## amorphous Ga2O3, Ga atom (neighbours O at 1.83, 1.85, 1.85 and 1.88 Å; nearest metal Ga at 2.82 Å; 5.21 Å from the defect) at an O vacancy holding one H (charge 0; as H on metal; the missing O was bonded to 3 Ga; nearest metals Ga at 1.8 Å, Ga at 2.3 Å, Ga at 2.8 Å, Ga at 3.1 Å and Ga at 3.6 Å)
HSE06 on r2SCAN geometries results
remark: not checked against measurements; a learned potential made the glass; this method's Ga and In couplings were 30 to 70% too small in two measured radicals; the isotropic part lacks core polarization; this form is never the stable one in HSE06
⁶⁹Ga isotropic HFC constant: 39.6 MHz
gallium-69 principal hyperfine value of least magnitude: 35.7 MHz
intermediate-magnitude principal value of the ⁶⁹Ga hyperfine tensor: 36.1 MHz
gallium-69 principal hyperfine parameter A of largest magnitude: 46.9 MHz

## amorphous InGaO_x (In/Ga = 1/5), Ga atom (neighbours O at 1.85, 1.85, 1.85 and 1.90 Å; nearest metal In at 2.95 Å; 2.27 Å from the defect) at an O vacancy with one H 3.9 Å away (charge 0; as H on metal; the missing O was bonded to 1 In and 2 Ga; the metals nearest to the vacant site are Ga at 1.8 Å, In at 1.8 Å, Ga at 2.3 Å, In at 3.3 Å and Ga at 3.5 Å)
HSE06 on r2SCAN geometries results
remark: not checked against measurements; a learned potential made the glass; this method's Ga and In couplings were 30 to 70% too small in two measured radicals; the isotropic part lacks core polarization; this form is never the stable one in HSE06
⁶⁹Ga isotropic HFC constant: -24.9 MHz
gallium-69 principal hyperfine value of least magnitude: -20.0 MHz
intermediate-magnitude principal value of the ⁶⁹Ga hyperfine tensor: -27.0 MHz
gallium-69 principal hyperfine parameter A of largest magnitude: -27.5 MHz

## amorphous mixed oxide of indium, gallium and zinc in the atomic proportions 1:1:2, Ga atom (neighbours O at 1.85, 1.86, 1.87 and 1.92 Å; nearest metal Zn at 2.81 Å; 4.06 Å from the defect) at an O vacancy with one H 4.3 Å away (charge 0; as H on metal; the missing O was bonded to 2 In and 2 Zn; the metals nearest to the vacant site are Zn at 1.9 Å, In at 2.1 Å, Zn at 2.2 Å, Zn at 2.6 Å and Zn at 3.2 Å)
LAK on r2SCAN geometries results
remark: not checked against measurements; a learned potential made the glass; it may ionize in a larger cell; the isotropic part lacks core polarization; this form is never the stable one in HSE06
⁶⁹Ga isotropic HFC constant: 117 MHz
gallium-69 principal hyperfine value of least magnitude: 113 MHz
intermediate-magnitude principal value of the ⁶⁹Ga hyperfine tensor: 113 MHz
gallium-69 principal hyperfine parameter A of largest magnitude: 124 MHz